With r2SCAN+SOC, we obtain for the (001) monoclinic Ca8PtIn2 surface (C2/m) (6.7 Å thin film) a workfunction of 3.1 eV.

Calculations on rhombohedral CoNi3Cu4 (R3m) with PBEsol yield a calculated VBM–CBM gap of 0.0 eV.

In the lab, AlSb (cubic, F-43m) shows a formation enthalpy of -50.2 kJ/mol (298 K). Calculations on monoclinic AlSb (aluminum antimonide) (Cm) with PET-MAD-S 1.6 (machine-learned potential) yield an E_form of 0.2 eV/atom.

With rMS-RPBEl, we obtain for orthorhombic ZrCoZn4 (Pmma) a density of electronic states g(E) within roughly 0.4 eV on either side of the Fermi level of 0.483 states/eV per atom.